DFT (r2SCAN) predicts that silicon impurity at the CSL Σ5 (310)[001] symmetric tilt boundary in fcc iridium (energetically preferred interstitial position, 0.94 nm² of boundary area per solute atom) (remark: this method missed its lab check) has a solute segregation energy, referenced to a substitutional site in bulk Ir (negative values favour segregation) of -0.91 eV.
rev-vdW-DF2//r2SCAN+rVV10 predicts that the reaction MoO2Cl2 → MoOCl2* + O* at a full inhibitor layer of pivalic acid (bound by tBuCOOH → C5H9O* + O* + ½ H2; 2.6 per nm²) on bare Mo(110) surface (lateral cell area: 1.54 nm²) (remark: not checked against measurements; the inhibitors move aside, over an unknown barrier) has a reaction energy to the adsorbed products, relative to the separated reactants of -2.11 eV.
B3LYP-D4/C-PCM predicts that TS1 for Si–N bond cleavage in Si(CH2SiH3)(OH)2-NHSiH3 (SiCN cluster model) by aqueous OH⁻ (3 further explicit waters, etchant at 1 mol/L, associative path; at this point: Si-O forms) has a Si–N distance to the leaving group of 1.725 angstrom, an imaginary frequency (absolute value) of 151 cm-1, an interatomic distance r(Si-O) for the developing bond of 2.430 angstrom and an angle θ between the incipient bond and the bond to the leaving group (LG) of 80 degrees.
HISS predicts that interstitial Hf in diamond cubic Si [Fd-3m] (net spin 2 μB at charge +2 and 3 μB at charge +1) (remark: the spin is unsure; such values missed their lab check) has an E_em for electron capture at q = +2 (vertical, if radiative) of 0.80 eV, a vertical optical ionization energy, electron to the conduction band, initial charge state +1 of 0.97 eV, a vertical transition energy for radiative hole capture, initial charge state +1 of 0.45 eV and a vertical photoionization energy for hole emission from charge state +2 of 0.62 eV.
optB88-vdW//r2SCAN+rVV10 predicts that MoF6 adsorbed on a full inhibitor layer of (dimethylamino)trimethylsilane (bound by SiMe3(NMe2) + H* → SiC3H9* + C2H7N; 2.8 per nm²) on amorphous SiO2 with 4.1 OH/nm² (lateral cell area: 1.45 nm²) (remark: not checked against measurements; one patch of a glass that a learned potential made; the slab has a lower form) has an adsorption energy of the intact molecule, negative when bound of -0.45 eV.
DFT (r2SCAN) predicts that Fe on B's site in BN [F-43m] (charge +1) has an on-site IFC of Fe (isotropic) of 41.5 eV/Å².
r2SCAN+rVV10 gives polar orthorhombic (Pca21) ZrO2 with Nd on 6.25% of the cation sites and compensating vacancies on 1.56% of the O sites ((111) film at 0% biaxial strain, one quasi-random Zr30Nd2O63 cell) a cell volume per cation of 34.48 Å³, an avg. polar displacement of anions vs. ideal fluorite lattice sites of 0.272 angstrom and a half the trace of the in-plane stress tensor (tensile positive) of 0.1 GPa.
transition-state theory on rev-vdW-DF2//r2SCAN+rVV10 (no better than guessing on published processes) gives the initial uptake of tricarbonyl(trimethylenemethane)ruthenium after the inhibitor trichloro(propyl)silane (100 Pa; a full layer wherever it stays) on bare TiN(100) versus amorphous Si3N4 with 4.3 NH2 and 4.3 NH per nm² (precursor at 10 Pa) (remark: this method missed its lab check on sticking probabilities; first steps on ideal surfaces, not a film's selectivity; one patch of a glass that a learned potential made; the slab has a lower form; this approach missed its lab check on selectivity; uptake on Si3N4 is rough; uptake on TiN(100) is rough) a decimal log of the ratio of uptake rates on TiN(100) and on Si3N4 at 150 °C of 14.7.
transition-state theory on optB88-vdW//r2SCAN+rVV10 predicts that the reaction O-H* + HfCl4 → O-HfCl3* + HCl at a full inhibitor layer of benzenethiol (bound by PhSH + OH* → C6H5S* + H2O; 4.2 per nm²) on amorphous HfO2 with 6.7 OH/nm² (surface cell area 1.19 nm², p = 10 Pa) (remark: not checked against measurements; from a constrained structure, not a true saddle; one patch of a glass that a learned potential made; other bonds change too; with estimated vibrations) has a log₁₀ of the net reaction rate per surface site (s⁻¹) at 150 °C, side reactions ignored of -16.3, a log₁₀ of the net reaction rate per surface site (s⁻¹) at 250 °C, side reactions ignored of -13.4 and a log₁₀ of the net reaction rate per surface site (s⁻¹) at 350 °C, side reactions ignored of -11.4.
harmonic transition-state theory on r2SCAN+rVV10//rev-vdW-DF2 gives the reaction Sc(Me-amd)2* → Sc(Me-amd)* + Me-amd* on Al/Sc-terminated Al3Sc(111) (Me-amd: N,N'-dimethylacetamidinate) (remark: the same calculation in rev-vdW-DF2 missed its lab check on barriers) a base-10 logarithm of the forward reaction rate constant in s⁻¹ at 200 °C of 0.0, a base-10 logarithm of the forward reaction rate constant in s⁻¹ at 300 °C of 2.1, a base-10 logarithm of the forward reaction rate constant in s⁻¹ at 400 °C of 3.5 and a base-10 logarithm of the per-site reverse rate constant in s⁻¹ at 300 °C and unit coverages of 7.5.
PBE0-D3(BJ)//ωB97X-D3(BJ) gives the gas-phase dissociative ionization e⁻ + GeMe2(NH2)2 → GeMe2(NH2) + NH2⁺ + 2 e⁻ (remark: not checked against measurements) a thermochemical threshold E_th(0 K) of 14.68 eV.
rev-vdW-DF2 gives the reaction C2H2* → 2 CH* on Si-terminated hexagonal MoSi2(10-11) (remark: not checked against measurements) a reaction energy at infinite separation of the adsorbed species of 0.19 eV.